Computed values

With RPBE//rev-vdW-DF2, we obtain for CH3CN on Co(0001) (remark: the same calculation in rev-vdW-DF2 missed its lab check on binding energies) a G_ads (harmonic), 10 Pa, 200 °C of 0.54 eV, a G_ads (harmonic), 10 Pa, 300 °C of 0.80 eV and a G_ads (harmonic), 10 Pa, 400 °C of 1.05 eV.
With rev-vdW-DF2, we obtain for NH2 adsorbed on Mo(110) precovered with 1.7 PhEt per nm² (1.75 nm² cell, PhEt: ethylbenzene) (remark: this method missed its lab check on clean surfaces; the search may have missed a lower arrangement of the layer) an E_f (vs. NH3(g), H2(g)) of -1.11 eV.
Calculations on layered hexagonal AlN doped with 33.3 cat% Cr, held flat (zero external stress, random alloy modelled by one Al32Cr16N48 SQS) with DFT-PBEsol (remark: not checked against measurements; a structure has almost no gap, so the k-mesh may be too coarse; an electronic state is unsure; sensitive to the k-mesh or electronic state) yield a total energy difference with respect to the wurtzite phase of 20.7 meV per formula unit.
With r²SCAN+rVV10, we obtain for dicobalt hexacarbonyl tert-butylacetylene adsorbed on Si(110), with one H on each top Si atom (coverage 0.60 per nm², intact) (remark: not checked against measurements) an E_ads (negative for stable adsorption) of -0.67 eV.
With B2GP-PLYP-D3(BJ)//ωB97X-D3(BJ), we obtain for the gas-phase dissociative ionization e⁻ + SiPhF3 → SiPhF2⁺ + F + 2 e⁻ (remark: not checked against measurements) a thermochemical reaction threshold ΔE(0 K) of 13.97 eV.
With DFT-PBEsol, we obtain for wurtzite AlN containing 8.33 at.% gadolinium relative to total cations (film orientation (0001), +3% biaxial strain, single quasi-random Al44Gd4N48 supercell, mono-domain) (remark: the same calculation in r2SCAN+rVV10 missed its lab check) an effective piezoelectric coefficient d33,f of a clamped film along the film normal of 10.25 pm/V.
Calculations on Co at the (20-21)[1-210] symmetric tilt boundary in hexagonal close-packed Ru (occupying Ru lattice sites, 1.39 solutes per nm²) with DFT-r2SCAN (remark: the functionals differ on the solute's moment) yield a Co solute magnetic moment of 1.48 μB.
Calculations on wurtzite Al0.67Sc0.33N containing 4.17 at.% indium relative to total cations (zero external stress, random alloy modelled by one Al30Sc16In2N48 SQS) with r²SCAN+rVV10 (remark: this method missed its lab check) yield a thickness-mode electromechanical coupling coefficient kt² of 20.6 %.
With optB88-vdW//r²SCAN+rVV10, we obtain for the reaction tBuCOOH → O2CtBu* + H* (by O-H scission, opening one of the surface's Si-O bonds; tBuCOOH = pivalic acid) on methylated a-SiO2 (SiOCH model) with 2.8 Si-CH3 and 1.4 OH per nm² (1.45 nm² periodic slab model) (remark: not checked against measurements; one patch of a glass that a learned potential made; the slab may have a lower form) a reaction energy before product desorption, relative to the separated reactants of -0.86 eV.
Calculations on an isolated system of one neutral phosphorus atom and one neutral cobalt atom (spin-polarized (unrestricted), lowest state found) with scalar-relativistic r²SCAN yield a ⟨S²⟩ at 1.1 Å of 2.01, a ⟨S²⟩ at 1.2 Å of 2.01, a ⟨S²⟩ at 1.3 Å of 0.00, a ⟨S²⟩ at 1.4 Å of 0.00, a ⟨S²⟩ at 1.5 Å of 0.00 and a ⟨S²⟩ at 1.6 Å of 2.10.
Calculations on a Zn atom (bonded to 5 O; 2.57 Å from the defect) at interstitial H (charge +1; as a hydroxyl; nearest metals Zn at 2.3 Å, Zn at 2.6 Å, Zn at 2.6 Å, In at 2.7 Å and In at 2.8 Å) in amorphous In-Ga-Zn oxide (In:Ga:Zn = 1:1:2) with DFT-r2SCAN (remark: such values missed their lab check; a learned potential made the glass) yield a C_Q (e²qQ/h) of ⁶⁷Zn of -11.5 MHz and an electric field gradient asymmetry parameter of 0.74.
Calculations on the Zr_La defect in A-type La2O3 (spin state with total moment 1 μB for defect charge 0 and 0 μB for defect charge -1) with DFT-r2SCAN (remark: the host also self-traps holes; such values missed their lab check) yield an emission linewidth at 0 K for hole capture by the -1 charge state of 0.42 eV.